We ran r2SCAN+rVV10 on the surface formed by adsorbing 8.7 HCl per nm² on hydroxylated MgO(111) with 13.1 bridging OH groups per nm² (0.92 nm² slab cell) (remark: a rebuilt layer, which a real surface needn't reach) and found that its mean net atomic charge (Bader) of added H with 1 O neighbors is 0.62 e and its average H-O distance for added H with 1 bonded O neighbors is 0.987 Å.